DFT results

## (111) surface of TiN with a full oxygen overlayer where the next nitrogen layer would lie and hydrogen on every third oxygen atom, F atom (in F4S, which has no bond to the surface; bonded to S; one of 2 alike) of reacted SF6 (split into F4S (with no bond to the surface) and 2 × F (on Ti)), adsorbate coverage of 1.08 per nm²
PBEsol ΔSCF on r2SCAN+rVV10 geometries results
remark: its lab check passed, but had no case like this; an idealized termination; other products may be lower; a charge-transfer final state, so the main line may lie higher
core-level F 1s binding energy (from the Fermi level, calibrated to one measured line): 687.34 eV

## the reaction CHCHO* → C2H2* + O* on Pt(111)
r2SCAN+rVV10//rev-vdW-DF2 results
remark: not checked against measurements
reaction energy (each species adsorbed separately): 0.22 eV